Simulation summary

## tetragonal WMoC in I4̄m2, (100) facet, 8.6 Å thin film
DFT-PBE results
average DOS within approximately ±0.2 eV of the Fermi level: 0.633 states/eV per atom

## NiFe, thin (001)-oriented layer, thickness ≈ 9 Å, indexed as {10-10} in the underlying hexagonal cell, Mn substituted for the outermost Fe
LDA (VWN) results
average DOS within approximately ±0.2 eV of the Fermi level: 1.166 states/eV per atom
spin polarisation of the electronic states near the Fermi level: -27.65 %
maximum local spin moment: 3.134 μ_B

## Ir
DFT (LDA) results
average DOS within approximately ±0.2 eV of the Fermi level: 0.967 states/eV per atom
Fermi velocity averaged over the Fermi surface: 7.573 10⁵ m/s

## bcc Li, (110) facet, 9.7 Å thin film
DFT-r2SCAN results
average DOS within approximately ±0.2 eV of the Fermi level: 0.473 states/eV per atom

## trigonal TaWC in P3m1
DFT (LDA) results
average DOS within approximately ±0.2 eV of the Fermi level: 0.325 states/eV per atom
Fermi velocity averaged over the Fermi surface: 6.767 10⁵ m/s

## hexagonal LaCu₂ in P6/mmm, (112̄0) facet, 4.3 Å thin film
PBE+D4 results
average DOS within approximately ±0.2 eV of the Fermi level: 1.044 states/eV per atom

## orthorhombic Fe₂PtPd in Pmmm
PW91 results
average DOS within approximately ±0.2 eV of the Fermi level: 0.633 states/eV per atom
Fermi velocity averaged over the Fermi surface: 4.494 10⁵ m/s
spin polarisation of the electronic states near the Fermi level: -45.35 %
maximum local spin moment: 2.910 μ_B

## monoclinic In₆Al in C2/m, (100) facet, 5.8 Å thin film
PW91 results
average DOS within approximately ±0.2 eV of the Fermi level: 0.527 states/eV per atom

## hcp Fe in P6₃/mmc, (101̄0) facet, 12.8 Å thin film
DFT-PBE results
remark: doubtful
average DOS within approximately ±0.2 eV of the Fermi level: 1.779 states/eV per atom

## hexagonal LiC₆ in P6/mmm, (101̄0) facet, 7.5 Å thin film
DFT-r2SCAN results
average DOS within approximately ±0.2 eV of the Fermi level: 0.276 states/eV per atom

## α-ZrSi in Pnma
DFT-PBEsol results
average DOS within approximately ±0.2 eV of the Fermi level: 0.270 states/eV per atom

## tetragonal Th₂Cu in I4/mcm
DFT-PBEsol results
average DOS within approximately ±0.2 eV of the Fermi level: 1.113 states/eV per atom
polycrystalline shear modulus in the Voigt-Reuss-Hill approximation: 33.70 GPa
Young's modulus (Voigt–Reuss–Hill average): 88.97 GPa
elastic stiffness c11: 132.2 GPa
elastic stiffness c12: 66.92 GPa
elastic stiffness c13: 57.63 GPa

## monoclinic V₂TaMoC₄ in C2/m, (010) facet, 4.5 Å thin film
vdW-DF-cx results
average DOS within approximately ±0.2 eV of the Fermi level: 0.682 states/eV per atom

## InSb, (100) film, about 8 Å thick
DFT-PBE results
average DOS within approximately ±0.2 eV of the Fermi level: 0.468 states/eV per atom

## 2H-TaS₂, nanosheet, 5L
DFT (LDA) results
average DOS within approximately ±0.2 eV of the Fermi level: 0.760 states/eV per atom

## rhombohedral ZrTaC₂ in R3̄m, (101̄0) facet, 5.6 Å thin film
DFT-PBEsol results
average DOS within approximately ±0.2 eV of the Fermi level: 0.550 states/eV per atom

## NiAgIn in P3m1, (11-20) surface, 6.6 Å film
DFT-r2SCAN results
average DOS within approximately ±0.2 eV of the Fermi level: 0.562 states/eV per atom

## fluorite-type NiSi₂, (111) facet, 9.3 Å thin film
DFT-PBEsol results
average DOS within approximately ±0.2 eV of the Fermi level: 0.335 states/eV per atom

## AuCu, thin (110)-oriented layer, ≈10 Å thick, Au → Ga substitution at the outermost Au sites
DFT-PBE results
remark: doubtful
average DOS within approximately ±0.2 eV of the Fermi level: 0.325 states/eV per atom

## hexagonal CrMoCN in P6̄m2
DFT-PBE results
average DOS within approximately ±0.2 eV of the Fermi level: 0.369 states/eV per atom

## trigonal NiCu₂Al₃ in P3̄m1, (101̄0) facet, 7.1 Å thin film
DFT-PBE results
average DOS within approximately ±0.2 eV of the Fermi level: 0.363 states/eV per atom

## orthorhombic ZrPtSi₂ in Pmn2₁, (100) facet, 8.2 Å thin film
PW91 results
average DOS within approximately ±0.2 eV of the Fermi level: 0.370 states/eV per atom

## hexagonal Mg₃Sn in P6₃/mmc, (0001) facet, 13.0 Å thin film
DFT-PBEsol results
remark: doubtful
average DOS within approximately ±0.2 eV of the Fermi level: 0.411 states/eV per atom

## Pd, (111) facet, 17.9 Å thin film
DFT-PBE results
average DOS within approximately ±0.2 eV of the Fermi level: 2.300 states/eV per atom